Crystal  Symmetry  Case  Theory  Remark  Result
Cu2Al2SeSTe2  C2  -  r²SCAN  -  lattice parameter a 12.69 Å; length of lattice vector b 5.762 Å; c-axis length 5.756 Å; crystal density 4.833 g/cc; mean nearest-neighbour (NN) spacing 2.391 Å; conventional-cell β 116.6 °
BaRh3B2  P6/mmm  -  LDA  -  calculated band gap 0.00 eV
SnSi7  Cm  +0.8% biaxial strain in the (001) plane  GFN1-xTB (tight binding)  -  strain energy 1.271 meV/atom; mean in-plane normal stress in the tension-positive convention 1.094 GPa
Cd$_2$Pb$_2$S$_3$Te  Cm, No. 8  under uniaxial strain of +0.8% in the [010] direction  HSE06  -  volume 26.3 Å³ per atom
CdSr$_2$C$_3$N$_6$  C2/m, No. 12  -  PBEsol  -  static ε$_r$ 9.5
Si$_5$C$_3$  R3m, No. 160  under uniaxial strain of +1% in the [0001] direction  LDA  -  density of states within about 0.2 eV of the Fermi energy 0.171 states/eV per atom
V$_2$O  P$\bar{3}$m1, No. 164  -  HISS  without LO-TO splitting  highest optical phonon frequency at Γ 515 cm-1
Zn$_2$Mg$_2$S$_3$Te  P3m1, No. 156  at 6 GPa  PET-MAD-S 1.6 (machine-learned potential)  -  lowest zone-centre optic mode frequency (negative when imaginary) 27.94 cm-1